First-principles data

compound & space group & system & theory & result \\
\hline
monoclinic Sr$_4$Sn$_2$Bi$_5$ & P2/m, no. 10 & - & r2SCAN & lattice constant a 8.162 angstrom; lattice parameter b 4.691 angstrom; c 10.11 angstrom; ρ 7.034 g/cm³; mean distance to the closest neighbouring atom 3.180 angstrom; cell angle beta (conventional cell) 95.37 deg \\
(110) tetragonal CaYRh$_2$ surface & P4/mmm, no. 123 & 9.5 Å thick & HSE03 & work function φ 3.2 eV \\
tetragonal Cs$_2$Rb$_2$Cd$_4$SbAs$_3$ & I4mm, no. 107 & - & PBEsol & polycrystalline transverse sound velocity 1.522 km/s; θ$_D$ from the mean sound velocity 160.2 K \\
(11-20) V$_2$CSn MAX phase surface & P6$_3$/mmc, no. 194 & 6.2 Å thick & PBEsol & work function φ 4.1 eV \\
cubic ZrNbMn$_2$ & Fm-3m, no. 225 & - & PBEsol & formation energy from the elements -0.1 eV per atom \\
Li3SbO4 & P2/c & S substituting for O (6-fold site), 12.5% S & MVS & calculated maximum gap around the Fermi energy 3.312 eV; calculated ε(lowest unoccupied) − ε(highest occupied) 3.312 eV \\
cubic CrAsSe & P2$_1$3, no. 198 & - & PBEsol & lowest zone-centre optic mode frequency (negative when imaginary) 95.23 cm^-1 \\
rhombohedral Al$_6$Ge$_5$ & R-3c, no. 167 & - & HSE06 & calculated maximum gap around the Fermi energy 0.971 eV; calculated ε(lowest unoccupied) − ε(highest occupied) 0.971 eV \\